Computed values

| formula | symmetry | theory | computed band gap [eV] | lab value |
|---|---|---|---|---|
| LaPdAs2 | P4/nmm | r²SCAN | 0.00 | - |
| SrSnSiS4 | Ama2 | r2SCAN+rVV10 | 2.11 | - |
| NH3F | R-3m | HSE06 | 8.41 | - |
| Th2RuPdBi2 | P-4m2 | HSE06 | 0.56 | - |
| Sr3BeO4 | R-3c | DD-r2SCANH with spin-orbit coupling | 6.25 | - |
| SbNTeO7 | C2 | r²SCAN | 2.08 | - |
| B1 lead monosulfide | - | HSE06 | 0.87 | band gap = 0.4 eV (galena) |
| D023 Cu3Zn | I4/mmm | r²SCAN | 0.00 | - |